Task: estimate the PBEsol result for Mg2HgZn2Te5 (space group R3m) (+4.5% shear strain between [0001] and [11-20]).
Answer: frequency of the lowest Γ-point optical mode (negative values denote imaginary frequencies) 15.22 1/cm

Task: estimate the HSE06 result for hexagonal Sc3NiAl5 (space group P-62m).
Answer: density of states N(E) averaged over approximately E_F ± 0.2 eV 0.255 states/eV per atom, Voigt–Reuss–Hill shear modulus 75.42 GPa, Hill Young's modulus E_H 179.9 GPa, C11 185.9 GPa, C12 50.77 GPa and C13 59.49 GPa

Q: What does r²SCAN+SOC give for Sc2RuPd (space group P4/mmm) (on the lattice of Sc2RuNi)?
A: The density of states N(E) averaged over approximately E_F ± 0.2 eV is 0.278 states/eV per atom.

Task: estimate the PBEsol+D3(BJ) result for monoclinic Rb4HCl2Br (space group P2/m) (ε_[100] = +1%, uniaxial).
Answer: calculated energy gap 3.63 eV

Q: What does HSE06+D3 give for trigonal Sr2SI2 (space group P-3m1)?
A: The mass per unit volume is 4.058 g cm⁻³, the mean nearest-neighbour distance is 3.140 Å, the unit-cell parameter a is 4.477 Å, the c is 10.87 Å and the average distance from the S site to its 6 nearest neighbors is 3.079 Å.

Task: estimate the r²SCAN+D3(BJ)-ATM result for rhombohedral ordered In0.75Al0.25Sb0.25As0.75 (space group R3m).
Answer: atomic volume 28.4 Å³ per atom

Task: estimate the r2SCAN result for trigonal BaPbWO6 (space group P312) (under 2 GPa).
Answer: low-frequency dielectric constant 24.0

Task: estimate the HSE06 result for Pt2Zn2Si (space group P-3m1) (on the lattice of Pt2Zn2Ge).
Answer: calculated energy gap 0.00 eV

Q: What does MACE-MPA-0 (machine-learned potential) give for hexagonal TiNiSi (space group P-62m) (remark: without LO-TO splitting)?
A: The highest Γ-point phonon frequency is 375 1/cm.

Task: estimate the HSE06 result for VGa (space group Cmcm).
Answer: density of states N(E) averaged over approximately E_F ± 0.2 eV 0.233 states/eV per atom and average electron speed at the Fermi level 4.477 10⁵ m/s

Q: What does PBEsol give for monoclinic Mg6Ga3Si2Ge (space group C2)?
A: The ΔE_f is -0.14 eV atom⁻¹.

Q: What does r2SCAN give for orthorhombic MoPAs (space group Cmc2_1)?
A: The unit-cell parameter a is 3.203 Å, the b is 11.51 Å, the c is 5.154 Å, the mass per unit volume is 7.055 g cm⁻³, the mean nearest-neighbour distance is 2.354 Å and the shortest P–neighbor distance in the first coordination shell is 2.291 Å.